Computed values

r²SCAN+rVV10 run on a-SiO2 (4.1 OH/nm²), reaction O-H* + O-Al(OMe)2* → (O)2Al(OMe)* + MeOH (later ligand exchange; following O-H* + Al(OMe)3 → O-Al(OMe)2* + MeOH; the grafted Al is bonded to one O and one OH of the surface), 1.45 nm² supercell (remark: this method missed its lab check on barriers; one patch of a glass that a learned potential made) finished: energy barrier = 0.11 eV, back-reaction barrier from the surface-bound products = 0.23 eV, effective barrier with desorption included (largest climb from any state to a later one along the reaction path) = 1.78 eV